First-principles data

Q: What does r²SCAN+rVV10 give for Pb2La2O7 in Fd-3m?
A: The V/N is 15.1 Å3/atom.

Q: What does the study of a defect (r²SCAN, against HSE06's band edges) give for interstitial H in Be3SeS2 in Pmn21?
A: The defect formation enthalpy at mid-gap EF under the growth conditions most favourable to the defect is 2.57 eV.

Q: What does r2SCAN meta-GGA give for Ti2BN in I41/amd, #141?
A: The bulk elastic modulus is 239 GPa.

Q: What does r2SCAN meta-GGA give for AlMgNa2Ge2 in P-4m2, #115?
A: The total magnetic moment per atom is 0.00 μB/atom.

Q: What does r2SCAN meta-GGA give for MoCu2O4 in Fddd, #70?
A: The E_form is -1.36 eV/atom.

Q: What does r²SCAN+rVV10 give for L21 TiFe2Si?
A: The modulus of rigidity is 175 GPa and the tensile modulus is 428 GPa.

Q: What does r²SCAN+rVV10 give for SnMnO4 in Pbcn, #60?
A: The largest atomic magnetic moment is 2.48 μB, the μ0M is 0.00 T and the lowest energy among non-FM spin configurations, referenced to FM is -13.1 meV per magnetic atom.

Q: What does HSE06 hybrid DFT give for Cu3Mg2SbO6 in C2/m?
A: The V/N is 11.9 Å3/atom.

Q: What does r2SCAN meta-GGA give for a (10-11)-oriented surface of hexagonal vanadium diboride (remark: on (10−11), O next to V, H to B and V)?
A: The DFT-r2SCAN reaction barrier for H2O dissociation starting from the free molecule and clean surface is 0.33 eV, the Ea(H2O* dissociation, r2SCAN) is 0.92 eV, the r2SCAN saddle-point energy for H2O dissociation is 0.33 eV and the r²SCAN co-adsorption energy of adjacent H2O fragments is -0.19 eV.

Task: estimate the r²SCAN+U result for Ni2PtIrO8 in Cmmm.
Answer: modulus of rigidity 78 GPa and tensile modulus 206 GPa

Q: What does r2SCAN meta-GGA give for Mn2Pb2O7 in Fd-3m, #227?
A: The total magnetic moment per atom is 0.38 μB/atom.

Q: What does r2SCAN meta-GGA give for Ni2Ge2P in P21/m?
A: The total magnetic moment per atom is 0.00 μB/atom.

Task: estimate the r2SCAN meta-GGA result for a (101)-oriented surface of Bi8Ag7CsF32 in Imm2, #44.
Answer: specific surface energy 0.30 J m-2

Task: estimate the HSE06+D3 result for TlGaO4H2 in Pmn21, #31.
Answer: total magnetic moment per atom 0.00 μB/atom

Task: estimate the the study of doping limits (r²SCAN, against HSE06's band edges) result for yttrium oxyselenide in P-3m1, #164.
Answer: Fermi-level limit for hole doping, measured upward from the top of the valence band -0.51 eV and n-type doping limit below the conduction band minimum -0.65 eV

Task: estimate the r2SCAN meta-GGA result for the (010) surface of PdPtCdBi in Cmcm.
Answer: WF 4.28 eV